First-principles data

We ran r²SCAN on K<sub>3</sub>PtHS<sub>2</sub>O<sub>6</sub>Cl<sub>2</sub> [Cmc2<sub>1</sub>] (remark: has imaginary modes) and found that its most imaginary phonon frequency is -492 cm-1, its highest phonon frequency is 1577 cm-1 and its highest longitudinal phonon frequency at gamma is 1577 cm-1.
We ran r²SCAN on LuTaO<sub>4</sub> [I4<sub>1</sub>/a] (remark: has imaginary modes) and found that its most imaginary phonon frequency is -26 cm-1 and its highest phonon frequency is 838 cm-1.
We ran r²SCAN on Sr<sub>3</sub>Lu<sub>2</sub>O<sub>6</sub> [I4/mmm] (remark: has imaginary modes) and found that its most imaginary phonon frequency is -130 cm-1, its highest phonon frequency is 726 cm-1 and its highest longitudinal phonon frequency at gamma is 704 cm-1.
When Ag2NiAlF7 [Imma] is calculated with r2SCAN+U (remark: has imaginary modes), the most imaginary phonon frequency is -22 cm-1, the highest phonon frequency is 681 cm-1 and the highest longitudinal phonon frequency at gamma is 674 cm-1.
We ran r²SCAN on orthorhombic BaPtO₂ [Cmcm, #63] (remark: has imaginary modes) and found that its most imaginary phonon frequency is -56 cm-1 and its highest phonon frequency is 562 cm-1.
When NaAsF6 [Fm-3m] is calculated with r²SCAN (remark: has imaginary modes), the most imaginary phonon frequency is -39 cm-1, the highest phonon frequency is 748 cm-1 and the highest longitudinal phonon frequency at gamma is 748 cm-1.
When (NH4)3Ta2(NH)3Cl7 [Cmcm] is calculated with r2SCAN+rVV10 (remark: has imaginary modes), the most imaginary phonon frequency is -432 cm-1 and the highest phonon frequency is 3528 cm-1.
When double perovskite Sr<sub>2</sub>GaTaO<sub>6</sub> [Fm-3m] is calculated with r²SCAN (remark: has imaginary modes), the most imaginary phonon frequency is -95 cm-1 and the highest phonon frequency is 870 cm-1.
When BaMg<sub>2</sub>(PO<sub>4</sub>)<sub>2</sub> [P-3] is calculated with r²SCAN (remark: has imaginary modes), the most imaginary phonon frequency is -33 cm-1, the highest phonon frequency is 1258 cm-1 and the highest longitudinal phonon frequency at gamma is 1258 cm-1.
We ran r²SCAN on Sr(N3)F [P21/m] (remark: has imaginary modes) and found that its most imaginary phonon frequency is -27 cm-1, its highest phonon frequency is 2263 cm-1 and its highest longitudinal phonon frequency at gamma is 2261 cm-1.
When MnNbVSe<sub>4</sub> [Cm] is calculated with r²SCAN (remark: has imaginary modes), the most imaginary phonon frequency is -88 cm-1.
When N-Nb<sub>2</sub>O<sub>5</sub> [C2/m] is calculated with r²SCAN (remark: has imaginary modes), the most imaginary phonon frequency is -83 cm-1, the highest phonon frequency is 1020 cm-1 and the highest longitudinal phonon frequency at gamma is 1017 cm-1.
We ran r2SCAN+rVV10 on Cs<sub>2</sub>As<sub>3</sub> [Fmmm] (remark: has imaginary modes) and found that its most imaginary phonon frequency is -29 cm-1 and its highest phonon frequency is 291 cm-1.
When CaMnSb<sub>2</sub> [P4/nmm] is calculated with r2SCAN+rVV10 (remark: has imaginary modes), the most imaginary phonon frequency is -73 cm-1.
We ran r²SCAN on Bi<sub>4</sub>CrS<sub>7</sub> [C2/m] (remark: has imaginary modes) and found that its most imaginary phonon frequency is -145 cm-1.
We ran r²SCAN on SrCa<sub>2</sub>ZnO<sub>4</sub> [Cmcm] (remark: has imaginary modes) and found that its most imaginary phonon frequency is -70 cm-1, its highest phonon frequency is 651 cm-1 and its highest longitudinal phonon frequency at gamma is 651 cm-1.
We ran r²SCAN on Ba<sub>5</sub>HfN<sub>4</sub>F<sub>2</sub> [Amm2] (remark: has imaginary modes) and found that its most imaginary phonon frequency is -35 cm-1, its highest phonon frequency is 669 cm-1 and its highest longitudinal phonon frequency at gamma is 655 cm-1.
When Sr3ZrF10 [Cmcm] is calculated with r²SCAN (remark: has imaginary modes), the most imaginary phonon frequency is -62 cm-1, the highest phonon frequency is 597 cm-1 and the highest longitudinal phonon frequency at gamma is 597 cm-1.
We ran r2SCAN+rVV10 on N<sub>2</sub>TeS<sub>2</sub> [C2/m] (remark: has imaginary modes) and found that its most imaginary phonon frequency is -80 cm-1 and its highest phonon frequency is 2403 cm-1.
When Bi<sub>2</sub>Cu<sub>2</sub>HfO<sub>4</sub>Se<sub>2</sub> [I4/mmm] is calculated with r²SCAN (remark: has imaginary modes), the most imaginary phonon frequency is -177 cm-1 and the highest phonon frequency is 607 cm-1.
We ran r²SCAN on Gd<sub>4</sub>TiO<sub>4</sub>Se<sub>4</sub> [C2/m] (remark: has imaginary modes) and found that its most imaginary phonon frequency is -111 cm-1 and its highest phonon frequency is 630 cm-1.
We ran r²SCAN on Ti3RuO8 [Immm] (remark: has imaginary modes) and found that its most imaginary phonon frequency is -92 cm-1.
When Ba<sub>6</sub>Zn<sub>7</sub>F<sub>26</sub> [C2/m] is calculated with r²SCAN (remark: has imaginary modes), the most imaginary phonon frequency is -52 cm-1 and the highest phonon frequency is 496 cm-1.
When Bi2Te3-type In<sub>2</sub>Te<sub>3</sub> is calculated with r2SCAN+rVV10 (remark: has imaginary modes), the most imaginary phonon frequency is -38 cm-1 and the highest phonon frequency is 157 cm-1.
When MnTi2NbO8 [Cmmm] is calculated with r2SCAN+U (remark: has imaginary modes), the most imaginary phonon frequency is -93 cm-1 and the highest phonon frequency is 808 cm-1.
When ordered In<sub>0.5</sub>Ga<sub>0.5</sub>F<sub>2</sub> [C2/c] is calculated with r²SCAN (remark: has imaginary modes), the most imaginary phonon frequency is -22 cm-1, the highest phonon frequency is 562 cm-1 and the highest longitudinal phonon frequency at gamma is 555 cm-1.
We ran r²SCAN on YZn<sub>3</sub>As<sub>3</sub> [P6<sub>3</sub>/mmc] (remark: has imaginary modes) and found that its most imaginary phonon frequency is -24 cm-1, its highest phonon frequency is 282 cm-1 and its highest longitudinal phonon frequency at gamma is 281 cm-1.
We ran r²SCAN on Ba<sub>2</sub>Bi<sub>2</sub>O<sub>5</sub> [P4/mmm] (remark: has imaginary modes) and found that its most imaginary phonon frequency is -124 cm-1.
We ran r2SCAN+rVV10 on SiAsS<sub>3</sub> [C2/m] (remark: has imaginary modes) and found that its most imaginary phonon frequency is -108 cm-1 and its highest phonon frequency is 584 cm-1.
When LiBa<sub>4</sub>Pu<sub>3</sub>O<sub>12</sub> [C2/m] is calculated with r²SCAN (remark: has imaginary modes), the most imaginary phonon frequency is -179 cm-1 and the highest phonon frequency is 723 cm-1.
When InVO<sub>2</sub>(SeO<sub>3</sub>)<sub>2</sub> [Pm] is calculated with r²SCAN (remark: has imaginary modes), the most imaginary phonon frequency is -71 cm-1, the highest phonon frequency is 1070 cm-1 and the highest longitudinal phonon frequency at gamma is 1053 cm-1.
When Heusler Pd<sub>2</sub>TiSn is calculated with r²SCAN (remark: has imaginary modes), the most imaginary phonon frequency is -37 cm-1 and the highest phonon frequency is 214 cm-1.